| Crystal | Space group | Case | Theory | Remark | Result |
|---|---|---|---|---|---|
| Si(111) with every top Si atom bearing a single Br | - | etch step (*Si)3SiBr + Cl(g) → Si-Cl-Si, with the radical bridging the two atoms whose bond has parted (Cl• breaking the Si-Si back bond), lateral cell area of 1.15 nm² | rev-vdW-DF2//r2SCAN+rVV10 | not checked against measurements; without the halogen atom's spin-orbit coupling | reaction energy from the separated reactants to the product, at the best site found 0.35 eV |
| bare Pt(111) substrate | - | ordered monolayer of the amine C4H11N (R-NH2 → RNH2*, R = butyl), coverage 5 molecules nm⁻², 1 per surface cell | r2SCAN+rVV10 on rev-vdW-DF2 geometries | not checked against measurements | average reaction energy per adsorbate (uncoated surface and gas as reference, negative = favourable) -1.37 eV; work function of the unfunctionalized surface 5.84 eV |
| (10-11)-oriented LiTaO3 surface | R3c | LiNbO3-type structure, 16.9 Å slab relaxed in a 1×1 surface cell, corrugated cut interlocking by 0.60 Å, O-terminated on both faces, on one face, O atom 0.15 Å below the outermost atom | DFT-r2SCAN | may depend on the slab's thickness; the slab may have begun to change phase, so it may depend on the thickness | outward relaxation relative to the bulk-terminated position 0.12 Å; in-plane displacement from the bulk position 0.59 Å; QTAIM atomic charge -1.24 e; minimum O-Li distance 1.793 Å |
| clean GaAs(110) surface | - | surface As atom (bonded to 2 Ga, and to O of the adsorbate; 1.2 Å above the adsorbate-free surface's top heavy atom) beside intact adsorbed O2, θ = 0.74 nm⁻² | HSE06 ΔSCF on r2SCAN+rVV10 geometries | its lab check passed, but had no case like this; a bond of the surface opens | XPS chemical shift of As 3d5/2 from the substrate component 0.79 eV |